Relaxed structures from a DFT study of Ga on Si's site next to interstitial O in SiC (P63mc)

They can include metastable forms and reference structures, such as a clean host or a free molecule. Learned potentials proposed many of the starting structures, and made any amorphous part.

A periodic cell (C200GaOSi199, charge -1), relaxed in HSE06:
401
Lattice="15.3642 0 0 -7.6821 13.3058 0 0 0 20.1129" pbc="T T T"
Si 12.287 -0.001 0
Si 1.532 2.66 -0.001
Si 10.75 2.66 -0.001
Si 13.823 2.661 0.003
Si -3.075 5.323 0
Si -0.003 5.323 0
Si 9.214 5.32 0.014
Si -4.61 7.982 0
Si -1.537 7.983 0
Si 1.535 7.983 0
Si 7.678 7.981 -0.001
Si -3.074 10.642 0
Si -0.001 10.644 0
Si 3.071 10.644 0
Si 6.143 10.642 0
Si 9.216 10.641 0.003
Si -4.613 13.303 -0.001
Si 7.678 13.304 0.003
C 7.671 2.645 1.865
C 1.527 2.657 1.883
C 4.598 2.655 1.875
C 10.749 2.655 1.877
C 13.82 2.66 1.887
C -3.072 5.324 1.877
C -0.005 5.322 1.883
C 3.061 5.321 1.877
C 6.126 5.321 1.865
C 9.209 5.317 1.899
C -4.607 7.984 1.877
C -1.537 7.983 1.885
C 1.533 7.982 1.885
C 4.603 7.981 1.882
C 7.673 7.982 1.877
C -3.076 10.641 1.883
C -0.003 10.642 1.885
C 3.069 10.643 1.885
C 6.14 10.642 1.884
C 9.213 10.639 1.887
C -4.617 13.3 1.883
C -1.544 13.297 1.877
C 1.531 13.302 1.882
C 4.604 13.303 1.884
C 7.676 13.302 1.887
Si -0.01 1.771 2.517
Si 3.062 1.768 2.511
Si 6.133 1.764 2.504
Si 9.21 1.775 2.51
Si 12.282 1.771 2.518
Si -1.542 4.436 2.518
Si 1.528 4.432 2.51
Si 4.594 4.429 2.504
Si 7.65 4.417 2.508
Si 10.762 4.429 2.525
Si -3.077 7.094 2.513
Si -0.003 7.095 2.515
Si 3.069 7.093 2.512
Si 6.142 7.089 2.51
Si 9.216 7.106 2.525
Si -4.612 9.753 2.518
Si -1.539 9.756 2.515
Si 1.533 9.756 2.515
Si 4.605 9.753 2.514
Si 7.675 9.751 2.518
Si -6.153 12.412 2.517
Si -3.08 12.413 2.51
Si -0.006 12.417 2.512
Si 3.067 12.417 2.514
Si 6.138 12.415 2.516
C 7.542 4.355 4.347
C 6.106 1.737 4.389
C -0.014 1.768 4.408
C 3.05 1.761 4.401
C 9.205 1.774 4.401
C 12.288 1.756 4.408
C -1.524 4.436 4.409
C 1.522 4.428 4.399
C 4.557 4.42 4.389
C 10.845 4.389 4.381
C -3.068 7.1 4.406
C 0 7.096 4.408
C 3.066 7.091 4.404
C 6.139 7.085 4.401
C 9.223 7.198 4.381
C -4.602 9.768 4.409
C -1.537 9.758 4.408
C 1.533 9.756 4.407
C 4.602 9.753 4.406
C 7.664 9.764 4.408
C -6.158 12.41 4.408
C -3.087 12.411 4.399
C -0.008 12.416 4.404
C 3.065 12.416 4.406
C 6.136 12.413 4.407
Si 9.21 0.004 5.024
Si 4.585 2.647 5.015
Si 7.632 2.635 4.998
Si 1.521 2.654 5.024
Si 10.755 2.665 5.019
Si 13.814 2.661 5.029
Si -3.066 5.322 5.022
Si 0.002 5.319 5.024
Si 3.049 5.314 5.021
Si 6.098 5.292 4.998
Ga 9.178 5.299 4.988
Si -4.606 7.99 5.022
Si -1.536 7.984 5.03
Si 1.536 7.982 5.028
Si 4.608 7.974 5.024
Si 7.685 7.982 5.019
Si -3.076 10.648 5.024
Si -0.002 10.645 5.028
Si 3.07 10.643 5.026
Si 6.138 10.643 5.027
Si 9.212 10.633 5.029
Si -4.623 13.296 5.024
Si -1.556 13.289 5.021
Si 4.604 13.301 5.027
Si 7.671 13.3 5.028
C 12.285 -0.001 6.914
C 4.57 2.639 6.905
C 7.582 2.553 6.884
C 1.516 2.652 6.912
C 10.73 2.671 6.913
C 13.806 2.668 6.92
C 8.818 5.092 6.901
C -2.999 5.347 6.92
C 0.022 5.318 6.911
C 3.03 5.313 6.909
C 6.002 5.29 6.884
C -4.551 8.036 6.92
C -1.516 7.996 6.925
C 1.542 7.985 6.917
C 4.602 7.98 6.913
C 7.678 7.957 6.913
C 0.004 10.649 6.917
C 3.073 10.645 6.914
C 6.141 10.64 6.914
C 9.214 10.623 6.92
C -3.066 10.666 6.911
C -4.627 13.293 6.912
C -1.566 13.274 6.909
C 1.529 13.302 6.913
C 7.671 13.3 6.915
Si 7.643 0.836 7.536
Si 1.524 0.88 7.54
Si 4.591 0.872 7.538
Si 10.749 0.893 7.539
Si 13.818 0.89 7.542
Si 9.091 3.401 7.52
Si -0.011 3.546 7.544
Si 3.05 3.54 7.538
Si 6.101 3.523 7.528
Si 1.534 6.21 7.546
Si 4.545 6.201 7.536
Si 7.491 6.173 7.52
Si 0.017 8.88 7.547
Si 3.077 8.874 7.542
Si 6.148 8.863 7.539
Si -4.617 11.524 7.544
Si -1.537 11.53 7.546
Si 1.541 11.534 7.542
Si 4.609 11.532 7.543
Si 7.68 11.522 7.542
Si 12.268 3.573 7.559
Si -1.469 6.215 7.551
Si 9.228 8.839 7.559
Si -3.034 8.926 7.551
Si 11.107 6.413 7.732
O 9.728 5.617 7.822
C 1.536 0.887 9.435
C 4.608 0.886 9.433
C 7.681 0.885 9.432
C 10.76 0.892 9.433
C 13.829 0.892 9.436
C 3.071 3.548 9.433
C 6.141 3.546 9.426
C 9.213 3.53 9.413
C 0.004 3.552 9.438
C -1.479 6.221 9.448
C 1.555 6.214 9.439
C 4.607 6.209 9.432
C 7.663 6.214 9.414
C -3.034 8.915 9.448
C 0.02 8.882 9.44
C 3.083 8.876 9.435
C 6.153 8.873 9.433
C -4.604 11.534 9.438
C -1.523 11.546 9.439
C 1.545 11.538 9.435
C 4.615 11.535 9.436
C 7.687 11.53 9.436
C 12.296 3.573 9.453
C 9.242 8.862 9.453
C 10.95 6.322 9.604
Si 9.293 5.366 9.918
Si 0 0 10.055
Si 3.073 0.002 10.056
Si 6.15 0.009 10.058
Si 9.222 0.007 10.052
Si 12.293 0.004 10.055
Si -1.535 2.668 10.059
Si 1.538 2.661 10.056
Si 4.61 2.662 10.051
Si 7.684 2.667 10.052
Si 10.751 2.673 10.05
Si -2.986 5.338 10.133
Si 0.032 5.325 10.067
Si 3.082 5.322 10.058
Si 6.151 5.322 10.052
Si -1.512 7.998 10.065
Si 1.55 7.988 10.059
Si 4.617 7.983 10.052
Si 7.69 7.975 10.05
Si -4.553 8.051 10.133
Si -6.14 10.643 10.059
Si 3.08 10.649 10.056
Si 6.15 10.644 10.055
Si -3.055 10.672 10.067
Si 0.011 10.655 10.059
C 0.003 0.002 11.943
C 3.076 0.004 11.944
C 6.15 0.008 11.945
C 9.224 0.006 11.941
C 12.296 0.004 11.942
C -1.528 2.664 11.948
C 1.541 2.662 11.944
C 4.613 2.663 11.94
C 7.686 2.666 11.939
C 10.761 2.668 11.94
C 3.082 5.323 11.945
C 6.152 5.324 11.939
C 9.242 5.336 11.886
C 1.546 7.987 11.945
C 4.617 7.985 11.941
C 7.69 7.986 11.94
C 3.079 10.648 11.943
C 6.151 10.647 11.942
C -6.14 10.651 11.948
C 0.007 10.651 11.945
C -3.032 5.319 11.997
C 0.017 5.322 11.954
C -4.591 8.021 11.997
C -1.524 7.991 11.952
C -3.065 10.659 11.954
Si 7.708 4.451 12.542
Si 0.005 1.774 12.573
Si 3.078 1.777 12.571
Si 6.152 1.783 12.57
Si 9.224 1.782 12.566
Si 12.295 1.78 12.57
Si -1.512 4.43 12.6
Si 1.549 4.436 12.577
Si 4.62 4.437 12.57
Si 10.76 4.447 12.559
Si -3.058 7.105 12.593
Si 0.011 7.099 12.577
Si 3.082 7.098 12.571
Si 6.155 7.097 12.566
Si 9.231 7.095 12.559
Si -4.602 9.781 12.6
Si -1.529 9.766 12.577
Si 1.543 9.762 12.572
Si 4.615 9.759 12.569
Si 7.689 9.758 12.57
Si -6.143 12.423 12.573
Si -3.067 12.43 12.577
Si 0.005 12.426 12.571
Si 3.077 12.423 12.569
Si 6.149 12.421 12.57
C 7.693 4.442 14.447
C 0.004 1.774 14.465
C 3.076 1.776 14.463
C 6.15 1.779 14.462
C 9.223 1.777 14.459
C 12.296 1.777 14.464
C -1.522 4.433 14.483
C 1.544 4.435 14.467
C 4.616 4.437 14.462
C 10.76 4.44 14.459
C -3.063 7.102 14.479
C 0.006 7.098 14.468
C 3.078 7.098 14.463
C 6.151 7.099 14.459
C 9.225 7.099 14.459
C -4.605 9.772 14.483
C -1.532 9.763 14.468
C 1.541 9.76 14.464
C 4.613 9.76 14.461
C 7.687 9.76 14.464
C -6.144 12.423 14.465
C -3.069 12.426 14.467
C 0.004 12.423 14.463
C 3.076 12.421 14.461
C 6.149 12.421 14.463
Si 0.002 0.001 15.086
Si 3.075 0.003 15.086
Si 6.15 0.006 15.084
Si 9.222 0.004 15.081
Si 12.294 0.003 15.083
Si -1.531 2.659 15.092
Si 1.54 2.662 15.086
Si 4.613 2.664 15.083
Si 7.688 2.669 15.076
Si 10.758 2.667 15.081
Si -3.067 5.323 15.087
Si 0.01 5.323 15.093
Si 3.08 5.323 15.084
Si 6.155 5.324 15.076
Si 9.225 5.326 15.08
Si -4.606 7.988 15.087
Si -1.529 7.988 15.091
Si 1.542 7.986 15.085
Si 4.615 7.985 15.081
Si 7.688 7.984 15.081
Si 0.005 10.649 15.085
Si 3.077 10.647 15.083
Si 6.149 10.646 15.083
Si -6.145 10.65 15.092
Si -3.067 10.653 15.093
C 0 0 16.972
C 3.072 0 16.971
C 6.147 0.001 16.968
C 9.221 0.001 16.966
C 12.293 0.001 16.969
C -1.535 2.659 16.975
C 1.536 2.661 16.971
C 4.609 2.661 16.968
C 7.684 2.664 16.964
C 10.756 2.663 16.968
C -3.071 5.323 16.973
C 0.004 5.324 16.975
C 3.074 5.323 16.968
C 6.149 5.323 16.964
C 9.22 5.324 16.967
C -4.608 7.985 16.973
C -1.532 7.986 16.974
C 1.539 7.985 16.97
C 4.611 7.985 16.966
C 7.684 7.984 16.968
C -6.147 10.647 16.975
C -3.07 10.648 16.975
C 0.003 10.647 16.97
C 3.075 10.646 16.969
C 6.147 10.646 16.969
Si 1.536 0.887 17.601
Si 4.609 0.887 17.598
Si 7.684 0.888 17.594
Si 10.755 0.889 17.597
Si 13.828 0.887 17.603
Si 0 3.548 17.602
Si 3.073 3.549 17.598
Si 6.147 3.549 17.594
Si 12.291 3.549 17.601
Si 9.219 3.551 17.598
Si -1.535 6.211 17.601
Si 1.539 6.211 17.6
Si 4.611 6.21 17.594
Si 7.685 6.209 17.598
Si 10.754 6.209 17.602
Si -3.071 8.871 17.601
Si 0.003 8.872 17.601
Si 3.075 8.872 17.598
Si 6.147 8.871 17.597
Si 9.219 8.871 17.601
Si -4.609 11.532 17.602
Si -1.534 11.533 17.6
Si 1.538 11.534 17.598
Si 4.61 11.532 17.599
Si 7.681 11.532 17.603
C 1.533 0.885 19.491
C 4.606 0.884 19.487
C 7.68 0.882 19.481
C 10.753 0.885 19.487
C 13.825 0.886 19.493
C -0.004 3.548 19.492
C 3.068 3.547 19.487
C 6.141 3.546 19.482
C 9.215 3.548 19.488
C 12.289 3.547 19.49
C -1.537 6.21 19.489
C 1.534 6.21 19.489
C 4.604 6.21 19.481
C 7.68 6.207 19.488
C 10.751 6.207 19.492
C -3.073 8.87 19.489
C 0 8.871 19.491
C 3.071 8.871 19.489
C 6.143 8.87 19.487
C 9.216 8.869 19.49
C -4.612 11.529 19.492
C -1.537 11.529 19.489
C 1.536 11.531 19.489
C 4.607 11.531 19.49
C 7.679 11.53 19.493
Si 9.216 -0.001 20.11
Si 4.605 2.659 20.107
Si 7.678 2.656 20.104
Si 3.069 5.323 20.108
Si 6.139 5.322 20.104
Si 4.607 7.982 20.11
Si -1.538 13.303 20.108

A periodic cell (C200GaOSi199, charge +1), relaxed in DD-r2SCAN (15.1% exact exchange):
401
Lattice="15.3472 0 0 -7.6736 13.2911 0 0 0 20.0951" pbc="T T T"
Si 6.139 0.001 0.001
Si 4.605 2.66 -0.001
Si 7.672 2.66 -0.001
Si 6.139 5.317 -0.001
Si 4.604 7.973 0
Si 7.673 7.973 0
Si -6.139 10.631 -0.001
Si -3.069 10.633 -0.001
Si -0.001 10.633 -0.001
Si 3.069 10.631 -0.001
Si 6.139 10.63 -0.001
C 0.001 0.003 1.877
C 3.071 0.004 1.88
C 6.139 0.003 1.885
C 9.206 0.004 1.88
C 12.276 0.003 1.877
C -1.535 2.668 1.872
C 1.538 2.664 1.876
C 4.605 2.662 1.883
C 7.672 2.662 1.883
C 10.739 2.664 1.876
C -3.075 5.327 1.869
C 0.005 5.327 1.869
C 3.071 5.321 1.881
C 6.139 5.32 1.883
C 9.206 5.321 1.881
C -4.607 7.981 1.88
C -1.535 7.982 1.877
C 1.537 7.981 1.88
C 4.604 7.977 1.885
C 7.673 7.977 1.885
C -6.14 10.635 1.882
C -3.07 10.637 1.883
C 0 10.637 1.883
C 3.07 10.635 1.882
C 6.139 10.633 1.882
Si 0.003 1.78 2.489
Si 3.071 1.776 2.505
Si 6.139 1.776 2.51
Si 9.206 1.776 2.505
Si 12.274 1.78 2.489
Si 1.536 4.437 2.502
Si 4.604 4.434 2.51
Si 7.673 4.434 2.51
Si 10.742 4.437 2.502
Si -1.535 4.453 2.479
Si -3.071 7.099 2.501
Si 0.001 7.099 2.501
Si 3.069 7.093 2.509
Si 6.139 7.091 2.511
Si 9.208 7.093 2.509
Si 4.604 9.749 2.509
Si 7.674 9.749 2.509
Si -4.604 9.752 2.508
Si -1.535 9.753 2.509
Si 1.534 9.752 2.508
Si -6.135 12.407 2.499
Si -3.069 12.409 2.511
Si -0.001 12.409 2.511
Si 3.065 12.407 2.499
Si 6.139 12.406 2.495
C 0 1.784 4.377
C 3.071 1.777 4.396
C 6.139 1.777 4.401
C 9.206 1.777 4.396
C 12.277 1.784 4.377
C 1.534 4.439 4.394
C 4.604 4.435 4.401
C 7.673 4.435 4.401
C 10.743 4.439 4.394
C -1.535 4.476 4.353
C -3.072 7.108 4.389
C 0.002 7.108 4.389
C 3.069 7.095 4.401
C 6.139 7.093 4.403
C 9.208 7.095 4.401
C -4.606 9.757 4.4
C -1.535 9.758 4.399
C 1.536 9.757 4.4
C 4.604 9.752 4.403
C 7.673 9.752 4.403
C -6.132 12.408 4.389
C -3.07 12.412 4.403
C 0 12.412 4.403
C 3.061 12.408 4.389
C 6.139 12.408 4.387
Si -1.535 2.718 4.932
Si 0.012 0.002 4.97
Si 3.072 0.008 5.019
Si 6.139 0.007 5.021
Si 9.206 0.008 5.019
Si 12.265 0.002 4.97
Si 1.539 2.665 5.007
Si 4.605 2.664 5.019
Si 7.672 2.664 5.019
Si 10.738 2.665 5.007
Si -3.072 5.341 4.999
Si 0.002 5.341 4.999
Si 3.07 5.322 5.018
Si 6.139 5.32 5.021
Si 9.207 5.322 5.018
Si -4.606 7.986 5.016
Si -1.535 7.988 5.014
Si 1.536 7.986 5.016
Si 4.604 7.978 5.021
Si 7.673 7.978 5.021
Si -6.139 10.638 5.017
Si -3.07 10.641 5.02
Si 0 10.641 5.02
Si 3.069 10.638 5.017
Si 6.139 10.636 5.016
C -1.535 2.752 6.788
C -0.004 0.011 6.872
C 3.062 0.007 6.91
C 6.139 0.005 6.908
C 9.216 0.007 6.91
C 12.281 0.011 6.872
C 1.539 2.662 6.893
C 4.605 2.661 6.905
C 7.673 2.661 6.905
C 10.738 2.662 6.893
C -3.074 5.348 6.879
C 0.004 5.348 6.879
C 3.069 5.322 6.904
C 6.139 5.32 6.906
C 9.208 5.322 6.904
C -4.608 7.991 6.901
C -1.535 7.99 6.9
C 1.538 7.991 6.901
C 4.604 7.98 6.908
C 7.673 7.98 6.908
C -6.144 10.647 6.906
C -3.071 10.642 6.906
C 0.001 10.642 6.906
C 3.074 10.647 6.906
C 6.139 10.639 6.912
Si 13.812 0.976 7.182
Si 1.527 0.897 7.529
Si 4.603 0.892 7.534
Si 7.674 0.892 7.534
Si 10.75 0.897 7.529
Si 3.073 3.549 7.533
Si 6.139 3.547 7.534
Si 9.204 3.549 7.533
Si 0.022 3.585 7.495
Si 12.255 3.585 7.495
Si -1.535 6.219 7.52
Si 1.54 6.221 7.525
Si 4.605 6.204 7.534
Si 7.673 6.204 7.534
Si 10.737 6.221 7.525
Si -3.071 8.87 7.532
Si 0 8.87 7.532
Si 3.071 8.869 7.532
Si 6.139 8.859 7.536
Si 9.206 8.869 7.532
Si -4.604 11.525 7.535
Si -1.535 11.525 7.535
Si 1.534 11.525 7.535
Si 4.608 11.525 7.526
Si 7.669 11.525 7.526
O 13.812 1.33 8.836
C 1.519 0.879 9.436
C 4.604 0.886 9.427
C 7.673 0.886 9.427
C 10.758 0.879 9.436
C 3.084 3.538 9.425
C 6.139 3.542 9.425
C 9.193 3.538 9.425
C 0.113 3.626 9.36
C 12.165 3.626 9.36
C -1.535 6.208 9.415
C 1.555 6.232 9.417
C 4.606 6.199 9.425
C 7.671 6.199 9.425
C 10.722 6.232 9.417
C 6.139 8.849 9.429
C -3.07 8.865 9.424
C 0 8.865 9.424
C 3.071 8.857 9.425
C 9.206 8.857 9.425
C -4.603 11.518 9.429
C -1.535 11.52 9.427
C 1.533 11.518 9.429
C 4.594 11.474 9.431
C 7.683 11.474 9.431
C 13.812 0.447 9.775
Si 1.543 2.673 10.044
Si 4.61 2.659 10.049
Si 7.667 2.659 10.049
Si 10.735 2.673 10.044
Si 3.072 5.315 10.044
Si 6.139 5.313 10.047
Si 9.205 5.315 10.044
Si 0.033 5.356 10.027
Si 12.244 5.356 10.027
Si -4.606 7.982 10.047
Si -1.535 7.977 10.043
Si 1.536 7.982 10.047
Si -1.535 13.289 10.05
Ga -1.535 2.988 10.109
Si 4.602 7.964 10.05
Si 7.675 7.965 10.05
Si -6.111 10.603 10.059
Si -3.064 10.631 10.05
Si -0.006 10.631 10.05
Si 3.041 10.603 10.059
Si 6.139 10.599 10.066
Si -4.588 13.287 10.056
Si 1.518 13.287 10.056
Si -7.507 13.157 10.202
Si 4.437 13.157 10.202
C 1.532 2.648 11.931
C 10.746 2.648 11.931
C 4.605 2.652 11.933
C 7.673 2.652 11.933
C -0.002 5.304 11.922
C 3.067 5.309 11.929
C 6.139 5.31 11.931
C 9.21 5.309 11.929
C 12.28 5.304 11.922
C -1.535 7.968 11.929
C 1.531 7.966 11.931
C 4.602 7.966 11.933
C 7.675 7.966 11.933
C 10.746 7.966 11.931
C -6.13 10.618 11.943
C -3.068 10.627 11.934
C -0.002 10.627 11.934
C 3.06 10.618 11.943
C 6.139 10.619 11.944
C -4.6 13.281 11.941
C -1.535 13.287 11.933
C 1.53 13.281 11.941
C 13.812 2.6 12.026
C -7.638 13.246 12.033
C 4.568 13.246 12.033
Si 0.019 1.754 12.598
Si 3.073 1.767 12.566
Si 6.139 1.768 12.565
Si 9.205 1.767 12.566
Si 12.259 1.754 12.598
Si -1.535 4.424 12.58
Si 1.534 4.423 12.56
Si 4.604 4.425 12.561
Si 7.673 4.425 12.561
Si 10.743 4.423 12.56
Si -3.067 7.078 12.559
Si -0.003 7.078 12.559
Si 3.066 7.079 12.562
Si 6.139 7.08 12.563
Si 9.211 7.079 12.562
Si -4.595 9.731 12.569
Si -1.535 9.738 12.563
Si 1.524 9.731 12.569
Si 4.598 9.731 12.573
Si 7.68 9.731 12.573
Si -6.1 12.372 12.621
Si -3.062 12.398 12.567
Si -0.008 12.398 12.567
Si 3.03 12.372 12.621
Si 6.139 12.371 12.614
C 4.604 4.425 14.45
C 7.673 4.425 14.45
C -3.069 7.08 14.448
C -0.001 7.08 14.448
C 0.009 1.758 14.476
C 3.071 1.765 14.455
C 6.139 1.767 14.452
C 9.207 1.765 14.455
C 12.269 1.758 14.476
C -1.535 4.422 14.46
C 1.534 4.422 14.45
C 10.743 4.422 14.45
C 3.068 7.082 14.45
C 6.139 7.083 14.451
C 9.209 7.082 14.45
C -4.601 9.737 14.456
C -1.535 9.739 14.451
C 1.53 9.737 14.456
C 4.602 9.74 14.459
C 7.676 9.74 14.459
C -6.123 12.388 14.488
C -3.067 12.399 14.455
C -0.003 12.399 14.455
C 3.053 12.388 14.488
C 6.139 12.392 14.484
Si 13.812 2.647 15.082
Si 1.54 2.652 15.083
Si 4.605 2.654 15.074
Si 7.672 2.654 15.074
Si 10.737 2.652 15.083
Si 0.002 5.31 15.075
Si 3.069 5.31 15.072
Si 6.139 5.311 15.072
Si 9.208 5.31 15.072
Si 12.275 5.31 15.075
Si -1.535 7.967 15.072
Si 1.532 7.965 15.074
Si 4.603 7.965 15.076
Si 7.674 7.965 15.076
Si 10.745 7.965 15.074
Si -3.067 10.626 15.077
Si -0.003 10.626 15.077
Si 3.063 10.616 15.091
Si 6.139 10.618 15.089
Si 9.214 10.616 15.09
Si -7.666 13.279 15.095
Si -4.594 13.286 15.089
Si -1.535 13.287 15.077
Si 1.524 13.286 15.089
Si 4.596 13.279 15.095
C 1.538 2.655 16.961
C 4.605 2.655 16.957
C 7.672 2.655 16.957
C 10.739 2.655 16.961
C 13.812 2.653 16.961
C 0.001 5.313 16.955
C 3.07 5.313 16.954
C 6.139 5.313 16.955
C 9.207 5.313 16.954
C 12.277 5.313 16.955
C -1.535 7.971 16.954
C 1.534 7.97 16.955
C 4.604 7.969 16.957
C 7.674 7.969 16.957
C 10.743 7.97 16.955
C -3.069 10.63 16.958
C -0.001 10.63 16.958
C 3.068 10.624 16.967
C 6.139 10.624 16.966
C 9.21 10.624 16.967
C -4.6 13.289 16.966
C -1.535 13.289 16.959
C 1.53 13.289 16.966
C 4.602 13.284 16.97
C 7.675 13.284 16.97
Si 1.538 0.884 17.59
Si 4.607 0.885 17.589
Si 7.671 0.885 17.589
Si 10.74 0.884 17.59
Si 13.812 0.882 17.59
Si 0.001 3.542 17.584
Si 3.072 3.543 17.586
Si 6.139 3.542 17.585
Si 9.205 3.543 17.586
Si 12.276 3.542 17.584
Si -1.535 6.2 17.581
Si 1.536 6.199 17.583
Si 4.604 6.198 17.584
Si 7.673 6.198 17.584
Si 10.741 6.199 17.583
Si -3.07 8.857 17.584
Si 0 8.857 17.584
Si 3.069 8.853 17.588
Si 6.139 8.853 17.589
Si 9.208 8.853 17.588
Si -4.602 11.515 17.589
Si -1.535 11.517 17.587
Si 1.532 11.515 17.589
Si 4.603 11.511 17.592
Si 7.674 11.511 17.592
C 1.536 0.887 19.476
C 4.606 0.888 19.476
C 7.672 0.888 19.476
C 10.741 0.887 19.476
C 13.812 0.886 19.475
C 0.001 3.546 19.471
C 3.072 3.546 19.473
C 6.139 3.545 19.474
C 9.205 3.546 19.473
C 12.276 3.546 19.471
C -1.535 6.204 19.469
C 1.537 6.204 19.469
C 4.605 6.202 19.473
C 7.672 6.202 19.473
C 10.74 6.204 19.469
C -3.07 8.861 19.472
C 0 8.861 19.472
C 3.07 8.859 19.475
C 6.139 8.858 19.476
C 9.207 8.859 19.475
C -4.604 11.519 19.476
C -1.535 11.52 19.475
C 1.534 11.519 19.476
C 4.604 11.517 19.477
C 7.673 11.517 19.477
Si 0.001 0 20.09
Si 3.071 0.001 20.093
Si 9.206 0.001 20.093
Si 12.276 0 20.09
Si -1.535 2.661 20.086
Si 1.537 2.661 20.089
Si 10.74 2.661 20.089
Si -3.073 5.321 20.085
Si 0.003 5.321 20.085
Si 3.071 5.318 20.092
Si 9.207 5.318 20.092
Si -4.605 7.975 20.092
Si -1.535 7.977 20.09
Si 1.535 7.975 20.092
